DFT results

With GGA-PBEsol, we obtain for GdInAl2 (P4/mmm) a formation energy per atom of -0.4 eV per atom.

With DFT-LDA, we obtain for Zr<sub>2</sub>Pd<sub>4</sub>ZnGa (P-3m1) (superlattice with a 1 + 1 repeat) (remark: doubtful: it includes the strain energy of another functional's geometry) a formation energy per atom of -0.7 eV per atom.

With rev-vdW-DF2, we obtain for CdHgO<sub>2</sub> (P2<sub>1</sub>/c) (superlattice with a 2 + 2 repeat) an absorption edge at α = 10 μm⁻¹ of 1.641 eV, a reflectance at 589 nm of 24.92 %, a refractive index at 589 nm of 2.840, an extinction coefficient k at 589 nm of 0.620, a refractive index at 193 nm of 1.894 and an extinction coefficient k at 193 nm of 1.201.

Experimentally, InN (P63mc) has a density of 6.81 g/cm³ (298 K). With HSE06 hybrid DFT, we obtain for InN (indium nitride) (P4<sub>2</sub>/mnm) a unit-cell edge length a of 6.052 Å, a cell parameter along the c axis of 3.538 Å, a density ρ of 6.603 g cm⁻³, an average nearest-neighbor distance ⟨d<sub>NN</sub>⟩ of 2.128 Å and an avg. distance from In to its 4 NNs of 2.159 Å.

With r2SCAN meta-GGA, we obtain for HfZrCu<sub>2</sub>Ga<sub>2</sub> (P-6m2) (superlattice with a 2 + 2 repeat) a density ρ of 9.144 g cm⁻³, an average nearest-neighbor distance ⟨d<sub>NN</sub>⟩ of 2.569 Å, a unit-cell edge length a of 4.191 Å, a cell parameter along the c axis of 12.80 Å, an avg. distance from Hf to its 14 NNs of 2.922 Å and an avg. distance from Zr to its 14 NNs of 2.967 Å.

Calculations on MgCdS<sub>2</sub> (I-42d) with GGA-PBEsol yield a formation energy per atom of -1.0 eV per atom.

With SCAN, we obtain for Y<sub>6</sub>Ru<sub>4</sub>ZnCd (P4/mmm) (superlattice with a 1 + 1 repeat) (remark: doubtful: differences from other cells or methods may come from unequal k-meshes, smearings or other settings) a density of states within about 0.4 eV of the Fermi energy of 0.601 states/eV per atom.

With HSE06 hybrid DFT, we obtain for WC-type tantalum carbide a calculated VBM–CBM gap of 0.0 eV.

Calculations on ScSe (scandium monoselenide) (P6<sub>3</sub>/mmc) with SCAN (remark: doubtful: it includes the strain energy of another functional's geometry) yield a formation energy per atom of -1.8 eV per atom.

With PET-OMat-S (machine-learned potential), we obtain for wurtzite-derived Zn<sub>2</sub>PN<sub>3</sub> a formation energy per atom of -0.4 eV per atom.

With GGA-PBEsol, we obtain for CaMgSbH (P-6m2) a polycrystalline shear wave velocity of 2.266 km s⁻¹ and a Debye temperature derived from elastic moduli of 277.8 K.

Calculations on PtMn<sub>2</sub>Ni<sub>2</sub> (P4/m) (superlattice with a 1 + 1 repeat) with PET-OMat-S (machine-learned potential) yield a formation energy per atom of -0.2 eV per atom.